First-principles data

An O atom (bonded to 1 In and 2 Ga; 2.97 Å from the defect) at an O vacancy (charge 0; the missing O was bonded to 1 In and 2 Zn; nearest metals In at 2.0 Å, Zn at 2.2 Å, Zn at 2.6 Å, Ga at 3.1 Å and Ga at 3.3 Å) in a-InGaZnO$_{4}$ at a low density of 4.75 g/cm³ was studied in LAK on r2SCAN geometries (remark: such values missed their lab check; a learned potential made the glass; includes a lasting rearrangement of the glass), where its ¹⁷O quadrupolar coupling constant C_Q equals -4.81 MHz.

the prereaction complex for the addition MoO$_{2}$I$_{2}$(g) + NH$_{3}$(g) → MoO(NH$_{2}$)(OH)I$_{2}$(g) (singlet) was studied in PBE0-D3(BJ)//ωB97X-D3(BJ) (remark: not checked against measurements), where its ΔH_298 with respect to the isolated reactants equals -60.4 kJ/mol.

the cleavage of AlH(CH$_{3}$)$_{2}$* into AlH(CH$_{3}$)* and CH$_{3}$* on the aluminum-terminated (001) face of theta-CuAl$_{2}$ already bearing 6.8 adsorbed CH$_{3}$ per square nanometer (1.46 nm² cell) was studied in rev-vdW-DF2 (remark: this method missed its lab check on clean surfaces' barriers; the surface itself rearranges; the layer rearranges into a higher form than its reference, and a lower one may exist; the saddle has no imaginary mode on a rigid slab), where its forward barrier E$_{a}$,fwd, referenced to the adsorbed reactant equals 0.55 eV and its E$_{a}$,rev (from separately adsorbed products) equals 0.36 eV.

Co adsorbed on a freestanding phosphorene monolayer was studied in r2SCAN+rVV10 (remark: the same atoms are lower as another defect; such values missed their lab check), where its donor level (+/0) above E$_{v}$ equals 0.28 eV, its donor level (+/0) below E$_{c}$ equals 0.75 eV, its vacuum-aligned ε(+1/0) equals -4.92 eV, its acceptor level (0/−) above E$_{v}$ equals 1.34 eV, its acceptor level (0/−) below E$_{c}$ equals -0.31 eV and its vacuum-aligned ε(0/-1) equals -3.86 eV.

a Si dangling bond (backed by three O) near the interface of SiO2 on Si(001) under 1.5% biaxial tension (3.6 Å into the amorphous SiO2 from interface 2) was studied in TASK (remark: one site in one model; the same calculation in HSE06 missed its lab check), where its effective correlation energy U (negative for negative-U behavior), charge state 0 equals 2.05 eV.

wurtzite AlN with B on 8.33% of the cation sites ((0001) film at -1% biaxial strain, one quasi-random Al44B4N48 cell, uniform polarization reversal through the layered hexagonal structure) was studied in HSE06 on r2SCAN+rVV10 geometries (remark: not checked against measurements), where its energy barrier to polarisation reversal, ΔE$_{b}$ equals 456.5 meV per formula unit.

Within LAK on r2SCAN geometries, a Ga atom (neighbours O at 1.87, 1.88, 1.90 and 1.90 Å; nearest metal Zn at 2.89 Å; 4.84 Å from the defect) at an O vacancy holding one H (charge 0; as H on metal; the missing O was bonded to 3 Ga; nearest metals Ga at 1.9 Å, Ga at 1.9 Å, Ga at 2.0 Å, Ga at 3.3 Å and Ga at 3.3 Å) in non-crystalline In–Ga–Zn oxide with [In]:[Ga]:[Zn] = 1:3:2 (remark: not checked against measurements; a learned potential made the glass; it may ionize in a larger cell; the isotropic part lacks core polarization; this form is never the stable one in HSE06) is found to have an isotropic hyperfine parameter for ⁶⁹Ga of 126 MHz, a principal hyperfine parameter A$_{ii}$(⁶⁹Ga), smallest by absolute value of 122 MHz, a ⁶⁹Ga HFC tensor principal value of intermediate magnitude of 123 MHz and a largest-magnitude principal value of the ⁶⁹Ga hyperfine tensor of 134 MHz.

An In atom (bonded to 6 O; 3.16 Å from the defect) at interstitial H (charge -1; as H on metal; nearest metals Ga at 1.6 Å, Ga at 2.4 Å, Zn at 2.4 Å, Zn at 2.9 Å and In at 3.2 Å) in non-crystalline In–Ga–Zn oxide with [In]:[Ga]:[Zn] = 5:1:6 was studied in DFT-r2SCAN (remark: such values missed their lab check, which had only other elements; a learned potential made the glass; usually not the lowest form at this charge; the sign means little, as η is near 1), where its C_Q(¹¹⁵In) equals -237 MHz and its EFG asymmetry parameter η equals 0.95.

The reaction Ga(CH3)3(g) → Ga(CH3)2* + CH3* (dissociative adsorption; the two halves go to the two atoms of one dimer) at whichever two nearby dimer atoms give the lowest path (bare Si and bare Si) on clean Si(001)-(2×1) surface (2.36 nm² cell) was studied in r2SCAN+rVV10 (remark: this method missed its lab check on barriers; no saddle was found; the barrier from the intact adsorbed state is unknown), where its activation energy relative to the initial point of the path equals 0.00 eV.

Hf$_{0.5}$Zr$_{0.5}$O$_{2}$:Sr (Pca2₁, 6.25% cation-site substitution, 3.12% of O sites vacant for charge balance) (stress-free, one quasi-random Hf15Zr15Sr2O62 cell) was studied in r2SCAN+rVV10, where its crystal volume per cation-sublattice site equals 34.02 Å3 and its mean polar shift of the anions from ideal fluorite positions equals 0.277 Å.

one Sn atom on unsupported perfect graphene (where it lands) was studied in r2SCAN+rVV10 (remark: this method missed its lab check), where its absolute out-of-plane displacement from the sheet mid-plane equals 2.81 Å.

Within BEEF-vdW on rescaled rev-vdW-DF2 geometries, one S solute atom at a top-plane substitutional site of the Rh(211) stepped surface (remark: the same calculation in rev-vdW-DF2 missed its lab check on pure metals; reference state: run without spin, though it may be magnetic) is found to have a segregation energy relative to the equivalent site 4.5 Å below the surface (negative if this site is favored) of -2.79 eV.

Within PBE0-D3(BJ), gaseous LaCp2(tBu) is found to have a shortest center-to-ligand La-C distance of 2.483 Å, a longest La-C bond length, centre to ligand of 2.834 Å, an intrinsic atomic orbital (IAO) charge of the central La atom of 1.05 e and a QTAIM charge on the central La of 1.80 e.

one As atom filling a monovacancy 4.5 Å beneath the Ti(0001) surface was studied in r2SCAN+rVV10 on rescaled rev-vdW-DF2 geometries (remark: the same calculation in rev-vdW-DF2 missed its lab check on pure metals; magnetic, but relaxed without spin), where its substitution energy of As for Ti (As referenced to gas-phase AsH$_{3}$ minus 3/2 H$_{2}$, Ti to solid Ti) equals -2.65 eV.

Within PBE0-D3(BJ)//ωB97X-D3(BJ), the gas-phase oxidative addition of NH$_{3}$ to Rh(CH$_{2}$CHCH$_{2}$)(CO) to form RhH(CH$_{2}$CHCH$_{2}$)(NH$_{2}$)(CO) (remark: the same calculation in ωB97M-V missed its lab check on transition metals' reaction enthalpies) is found to have an enthalpy change of the reaction at 298 K of 8.6 kJ/mol.

Ga$_\text{Si}$ in beta-silicon nitride (charge 0, spin 1/2, about Cs symmetry, nucleus: Si with 4 N at 1.72 to 1.77 Å, 1.77 Å from the atom with the most spin, mean of 2 alike) was studied in DFT-HSE06, where its spin-up minus spin-down electron count in the atom's Voronoi cell equals 0.001 electrons, its net s-electron spin within the atom's projector augmented-wave sphere equals -0.003 electrons, its PAW-sphere p spin population of the atom equals -0.007 electrons and its N$_{d}$↑ − N$_{d}$↓ in the atom's PAW sphere equals 0.005 electrons.